Calculated properties

According to HSE03, Be3CdO4 [#38] has a theoretical band gap of 3.67 eV.

According to HSE06, Sr2Ca2AsPBr2 [#139] has a theoretical band gap of 0.43 eV.

At the AM05 level, a (110) slab of RbNaHI [#99] (12.3 Å slab) shows a theoretical band gap of 3.38 eV.

At the PBEsol0 level, the (010) surface of In2GaAlSb4 [Cm] (9.1 Å film) shows a theoretical band gap of 1.90 eV.